cubic ZnSc2Se4 [Fd-3m] by TASK → calculated energy difference ΔEg between the smallest direct and fundamental band gaps in TASK 0.00 eV